Simulation summary

According to DFT (PBEsol), the (010) surface plane of Ti₂ZrN₃ (No. 71) (6.6 Å slab) (remark: doubtful: it includes the strain energy of another functional's geometry) has a surface energy of 1.63 J/m².
At the HSE06@PBE level, ZrHf₃O₈ (No. 121) shows a calculated widest gap near the Fermi level of 6.389 eV and a calculated gap between filled and empty levels of 6.389 eV.
At the DFT (PBEsol) level, Cl substituting for O in CrBO3 (R-3c) (16.7% Cl) shows a calculated widest gap near the Fermi level of 0.638 eV and a calculated gap between filled and empty levels of 0.000 eV.
According to PET-OMat-S+D3(BJ) (machine-learned potential), a neutral Mo vacancy in WMoSSe3 (P3m1) (under -2% of biaxial strain in the (0001) plane, 24-atom cell, from the pure elements) has a defect formation energy of 4.67 eV.
At the DFT (PBE) level, the (100) surface plane of tetragonal zirconia (3.6 Å slab) shows a surface energy of 0.76 J/m². When ZrO2 (tetragonal, P42/nmc) is measured, the mean surface energy is 0.9 J/m² (nanostructure, surface enthalpy, nanocrystalline samples, area from XRD crystallite size, oxide melt solution calorimetry).
According to DFT (PBE), ZnAgMg₂ (No. 225) has a density of states within about 0.2 eV of the Fermi level of 0.285 states/eV per atom and a mean Fermi velocity of 12.43 10⁵ m/s.
At the PET-OMAD-S (machine-learned potential) level, the neutral Mo self-interstitial in ReMo₃S₆Se₂ (No. 8) (24-atom cell, chemical potentials of the pure elements) (remark: doubtful: it includes the strain energy of another functional's geometry) shows a defect formation energy of 1.09 eV.
At the DFT (PBEsol) level, Mo₂NbTaTi₂Si₁₂ (No. 5) shows an energy of formation of -0.63 eV per atom.